First-principles data

Ga substituting for Si (site 3 of 4) in Pt3Ni3Ge2Si4 [Pmm2] (1 in 16) was studied in BEEF-vdW, where its density of states within about 0.4 eV of the Fermi level equals 0.275 states/eV per atom.
A Zr-on-Ca substitution (Zr_Ca) in CaMgNiGe2 [I-4m2, #119] (substituted fraction x = 1/5) was studied in r2SCAN meta-GGA, where its density of states within about 0.4 eV of the Fermi level equals 0.324 states/eV per atom.
Within AM05, Ca2Ni4InSb3 [C222] is found to have a density of states within about 0.4 eV of the Fermi level of 0.573 states/eV per atom.
Within r2SCAN meta-GGA, a neutral C vacancy (V_C) (next to 2 Ta, 2 Ti and 2 W) in Ta2WTiC4 [Cmmm, #65] (supercell size: 32 atoms) is found to have a density of states within about 0.4 eV of the Fermi level of 0.315 states/eV per atom.
Within DFT (PBEsol), Se substituting for As (4-fold site) in Ca2AgCu4As3 [C222] (1 in 9) is found to have a density of states within about 0.4 eV of the Fermi level of 0.299 states/eV per atom.
Within mBEEF, EuZn2SiGe [Cmcm, #63] is found to have a density of states within about 0.4 eV of the Fermi level of 0.408 states/eV per atom, a spin polarisation near the Fermi level of 50.84 % and a largest spin moment on one atom of 6.703 μB.
Within SG4, Sc substituting for Nb in Zr3NbCu2 [P4/mmm] (1 in 4) is found to have a density of states within about 0.4 eV of the Fermi level of 1.058 states/eV per atom.
A Zr-on-Y substitution (Zr_Y) in Y2AuIn8 [Cmmm, #65] (substituted fraction x = 1/6) was studied in WC, where its density of states within about 0.4 eV of the Fermi level equals 0.442 states/eV per atom.
Within DFT (PBEsol), Ag substituting for Pt (site 2 of 3) in Pt3Si [C2/m] (1 in 24) is found to have a density of states within about 0.4 eV of the Fermi level of 0.313 states/eV per atom.
A Nb-on-Mo substitution (Nb_Mo) in Ba2MoCrO6 [Fm-3m, #225] (substituted fraction x = 1/4) was studied in GAM (remark: doubtful), where its density of states within about 0.4 eV of the Fermi level equals 0.275 states/eV per atom, its spin polarisation near the Fermi level equals -60.41 %, its net spin moment of the cell equals 9.427 μB and its largest spin moment on one atom equals 2.773 μB.
A S-on-As substitution (S_As) in ordered InAs0.5Sb0.5 [P4/nmm, #129] (substituted fraction x = 1/8) was studied in HISS, where its density of states within about 0.4 eV of the Fermi level equals 0.254 states/eV per atom.
Rh3Sn4 [P-1, #2] was studied in DFT (PBEsol), where its density of states within about 0.4 eV of the Fermi level equals 0.535 states/eV per atom.
Within DFT (PBEsol), an Ir-on-Pt substitution (Ir_Pt) (site 4 of 4) in Ti2Pt9Zn [P4/mmm, #123] (substituted fraction x = 1/18) is found to have a density of states within about 0.4 eV of the Fermi level of 0.515 states/eV per atom.
Within DFT (PBEsol), a neutral H interstitial (H_i) in Pd3SbO8 [R-3m, #166] (supercell size: 24 atoms) is found to have a density of states within about 0.4 eV of the Fermi level of 0.366 states/eV per atom.
TaNbN [P-3m1, #164] was studied in HSE06 hybrid DFT, where its density of states within about 0.4 eV of the Fermi level equals 0.327 states/eV per atom.
Within TM, a Rh-on-Nb substitution (Rh_Nb) in A15 Nb3Ir (substituted fraction x = 1/24) is found to have a density of states within about 0.4 eV of the Fermi level of 0.777 states/eV per atom.
Hf substituting for Nb (next to 1 C and 5 N) in ZrNbCN [P4mm] (12.5% Hf) was studied in HSE06 hybrid DFT, where its density of states within about 0.4 eV of the Fermi level equals 0.276 states/eV per atom.
Within r2SCAN meta-GGA, a Pd-on-Rh substitution (Pd_Rh) in NbRhNi4 [F-43m, #216] (substituted fraction x = 1/4) (remark: doubtful: a missing or small moment may come from starting with too little spin, or none) is found to have a density of states within about 0.4 eV of the Fermi level of 1.016 states/eV per atom.
A Co-on-Pd substitution (Co_Pd) in B2 PdCu [Pm-3m, #221] (substituted fraction x = 1/16) was studied in DFT (PBEsol), where its density of states within about 0.4 eV of the Fermi level equals 0.914 states/eV per atom, its spin polarisation near the Fermi level equals -18.90 %, its net spin moment of the cell equals 2.8 μB and its largest spin moment on one atom equals 1.983 μB.
Within DFT (PBEsol), neutral Ge on the Pt site (Ge_Pt) (5-fold site) in Ba2Pt3CuGe4 [P-4m2, #115] (supercell size: 30 atoms) is found to have a density of states within about 0.4 eV of the Fermi level of 0.488 states/eV per atom.
Within rVV10, 1T'-TaTe2 [C2/m] is found to have a density of states within about 0.4 eV of the Fermi level of 0.435 states/eV per atom.
Ni substituting for Pd (site 2 of 3) in Pd3Bi2S2 [C2/m] (1 in 12) was studied in r2SCAN meta-GGA, where its density of states within about 0.4 eV of the Fermi level equals 0.302 states/eV per atom.
Within HSE06 hybrid DFT, Cl substituting for O (next to 6 Cd) in Cd4HgO5 [C2/m] (1 in 15) is found to have a density of states within about 0.4 eV of the Fermi level of 0.039 states/eV per atom.
Within vdW-DF-cx, Zr3O [R-3c, #167] is found to have a density of states within about 0.4 eV of the Fermi level of 0.620 states/eV per atom.
Within DFT (PBEsol), a Ca-on-Sc substitution (Ca_Sc) in Sc2C (discandium carbide) [P-3m1, #164] (substituted fraction x = 1/18) is found to have a density of states within about 0.4 eV of the Fermi level of 0.801 states/eV per atom.
Within DFT-LDA, Hf4Co7Si6 [Im-3m, #229] is found to have a density of states within about 0.4 eV of the Fermi level of 0.497 states/eV per atom.
Within GAM, HfRh4Zn2Al [P4/mmm, #123] is found to have a density of states within about 0.4 eV of the Fermi level of 0.247 states/eV per atom.
A neutral Zn-on-Ge antisite (site 3 of 3) in Ca2Zn3GaGe4 [P-4m2] (30-atom cell) was studied in r2SCAN meta-GGA, where its density of states within about 0.4 eV of the Fermi level equals 0.254 states/eV per atom.
Ru substituting for Rh in RhCu2In [P4/mmm] (1 in 8) was studied in HSE06 hybrid DFT, where its density of states within about 0.4 eV of the Fermi level equals 0.211 states/eV per atom.
Within HSE06 hybrid DFT, Ti5Ga2N3 [R-3m, #166] is found to have a density of states within about 0.4 eV of the Fermi level of 0.360 states/eV per atom.
Within DFT (PBEsol), Y2SnC [R-3m, #166] is found to have a density of states within about 0.4 eV of the Fermi level of 0.364 states/eV per atom.
Ti17Sn [Cmme, #67] (large pair separation) was studied in DFT (PBEsol), where its density of states within about 0.4 eV of the Fermi level equals 1.128 states/eV per atom and its interaction energy of the pair (negative for attraction) equals 0.098 eV.